First-principles data

Compound  Symmetry  System  Method  Remark  Result
MgO  Fm-3m  vacancy of O next to a vacancy of O, in its lowest form at each charge  DD-r²SCAN  the pair may not be bound; a doubtful electronic state; not checked against measurements  transition level ε(+2/+1) measured from the VBM 4.48 eV; pressure coefficient of ε(+2/+1) − E_V -13 meV/GPa; ∂(E_CBM − ε(+2/+1))/∂P 78 meV/GPa
adsorbed Mo monomer at a type-B step (triangular microfacet) on Cu(111)  -  -  PBEsol  the same calculation in r2SCAN+rVV10 missed its lab check on metal adatoms; the adatom is metastable, as it's lower once it enters or rearranges the surface  adsorption energy at the base of the step, with respect to an isolated atom (negative means binding) -3.891 eV